Computed values

At the DFT-r2SCAN level, Lu3Al5O12 (Ia-3d) shows a frequency of the strongest IR mode of 713 cm^-1, an integrated molar absorption coefficient of the strongest IR band of 2522 km/mol, a total integrated IR intensity of 14638 km/mol and a max. polar LO freq. of 869 cm^-1.
According to r2SCAN+U and HSE06, MnInMoF6 (P-31c) has a frequency of the strongest IR mode of 420 cm^-1, an integrated molar absorption coefficient of the strongest IR band of 794 km/mol, a total integrated IR intensity of 2425 km/mol and a max. polar LO freq. of 504 cm^-1.
At the r2SCAN+U and HSE06 level, GaCrSbO6 (P42nm) shows a frequency of the strongest IR mode of 460 cm^-1, an integrated molar absorption coefficient of the strongest IR band of 3105 km/mol, a total integrated IR intensity of 10886 km/mol and a max. polar LO freq. of 806 cm^-1.
According to DFT-r2SCAN, RbLaMo2O8 (P4/nnc) has a frequency of the strongest IR mode of 790 cm^-1, an integrated molar absorption coefficient of the strongest IR band of 2979 km/mol, a total integrated IR intensity of 9309 km/mol and a max. polar LO freq. of 927 cm^-1.
According to DFT-r2SCAN, alpha-Bi(SeO3)Cl has a frequency of the strongest IR mode of 705 cm^-1, an integrated molar absorption coefficient of the strongest IR band of 870 km/mol, a total integrated IR intensity of 4191 km/mol and a max. polar LO freq. of 809 cm^-1.
At the r2SCAN+U and HSE06 level, SrZnMnF6 (P312) shows a frequency of the strongest IR mode of 317 cm^-1, an integrated molar absorption coefficient of the strongest IR band of 1069 km/mol, a total integrated IR intensity of 1977 km/mol and a max. polar LO freq. of 463 cm^-1.
According to DFT-r2SCAN, CaCN2 (R-3m) has a frequency of the strongest IR mode of 2070 cm^-1, an integrated molar absorption coefficient of the strongest IR band of 3175 km/mol, a total integrated IR intensity of 4283 km/mol and a max. polar LO freq. of 2221 cm^-1.
According to r2SCAN+rVV10 and PBEsol+U, CuCrP2Se6 (C2) has a frequency of the strongest IR mode of 433 cm^-1, an integrated molar absorption coefficient of the strongest IR band of 375 km/mol, a total integrated IR intensity of 1232 km/mol and a max. polar LO freq. of 490 cm^-1.
At the r2SCAN+rVV10 and r2SCAN level, Ba4O3 (P-43m) shows a frequency of the strongest IR mode of 335 cm^-1, an integrated molar absorption coefficient of the strongest IR band of 2234 km/mol, a total integrated IR intensity of 4105 km/mol and a max. polar LO freq. of 351 cm^-1.
According to DFT-r2SCAN, TiGe2O6 (C2/c) has a frequency of the strongest IR mode of 672 cm^-1, an integrated molar absorption coefficient of the strongest IR band of 1770 km/mol, a total integrated IR intensity of 9156 km/mol and a max. polar LO freq. of 995 cm^-1.
At the DFT-r2SCAN level, K2NaAlF6 (Fm-3m) shows a frequency of the strongest IR mode of 590 cm^-1, an integrated molar absorption coefficient of the strongest IR band of 1235 km/mol, a total integrated IR intensity of 2124 km/mol and a max. polar LO freq. of 666 cm^-1.
At the r2SCAN+rVV10 and r2SCAN level, Ba3TeS2 (P-3m1) shows a frequency of the strongest IR mode of 149 cm^-1, an integrated molar absorption coefficient of the strongest IR band of 1060 km/mol, a total integrated IR intensity of 1847 km/mol and a max. polar LO freq. of 237 cm^-1.
At the r2SCAN+rVV10 and r2SCAN level, TlAgTeO3 (Iba2) shows a frequency of the strongest IR mode of 660 cm^-1, an integrated molar absorption coefficient of the strongest IR band of 560 km/mol, a total integrated IR intensity of 3245 km/mol and a max. polar LO freq. of 729 cm^-1.
At the r2SCAN+rVV10 and r2SCAN level, BaSnS2 (P21/c) shows a frequency of the strongest IR mode of 191 cm^-1, an integrated molar absorption coefficient of the strongest IR band of 313 km/mol, a total integrated IR intensity of 1615 km/mol and a max. polar LO freq. of 309 cm^-1.
At the DFT-r2SCAN level, half-Heusler HfCoSb shows a frequency of the strongest IR mode of 236 cm^-1, an integrated molar absorption coefficient of the strongest IR band of 1404 km/mol, a total integrated IR intensity of 1435 km/mol and a max. polar LO freq. of 287 cm^-1.
According to DFT-r2SCAN, LaScGeO5 (C2/c) has a frequency of the strongest IR mode of 540 cm^-1, an integrated molar absorption coefficient of the strongest IR band of 1187 km/mol, a total integrated IR intensity of 7141 km/mol and a max. polar LO freq. of 794 cm^-1.
According to r2SCAN and HSE06, double perovskite Ba2LuRuO6 has a frequency of the strongest IR mode of 533 cm^-1, an integrated molar absorption coefficient of the strongest IR band of 6501 km/mol, a total integrated IR intensity of 12844 km/mol and a max. polar LO freq. of 715 cm^-1.
At the DFT-r2SCAN level, Ag5(PO4)Se (P4/nmm) shows a frequency of the strongest IR mode of 970 cm^-1, an integrated molar absorption coefficient of the strongest IR band of 2049 km/mol, a total integrated IR intensity of 5026 km/mol and a max. polar LO freq. of 1029 cm^-1.
At the r2SCAN+rVV10 and HSE06 level, C16H8Cl2N6NiO4 (P-1) shows a frequency of the strongest IR mode of 3428 cm^-1, an integrated molar absorption coefficient of the strongest IR band of 3581 km/mol, a total integrated IR intensity of 11802 km/mol and a max. polar LO freq. of 3446 cm^-1.
At the r2SCAN+rVV10 and r2SCAN level, AgGaSnTe4 (I-4) shows a frequency of the strongest IR mode of 205 cm^-1, an integrated molar absorption coefficient of the strongest IR band of 235 km/mol, a total integrated IR intensity of 788 km/mol and a max. polar LO freq. of 212 cm^-1.
According to r2SCAN+rVV10 and r2SCAN, WMo2Se4S2 (P3m1) has a frequency of the strongest IR mode of 291 cm^-1, an integrated molar absorption coefficient of the strongest IR band of 130 km/mol, a total integrated IR intensity of 200 km/mol and a max. polar LO freq. of 425 cm^-1.
According to r2SCAN+rVV10 and r2SCAN, CsNdS2 (R-3m) has a frequency of the strongest IR mode of 165 cm^-1, an integrated molar absorption coefficient of the strongest IR band of 1230 km/mol, a total integrated IR intensity of 1564 km/mol and a max. polar LO freq. of 282 cm^-1.
At the r2SCAN+U and HSE06 level, TbCrO4 (I4122) shows a frequency of the strongest IR mode of 760 cm^-1, an integrated molar absorption coefficient of the strongest IR band of 2177 km/mol, a total integrated IR intensity of 5765 km/mol and a max. polar LO freq. of 947 cm^-1.
According to DFT-r2SCAN, Ag2Ga2SeS3 (C2) has a frequency of the strongest IR mode of 314 cm^-1, an integrated molar absorption coefficient of the strongest IR band of 381 km/mol, a total integrated IR intensity of 2042 km/mol and a max. polar LO freq. of 381 cm^-1.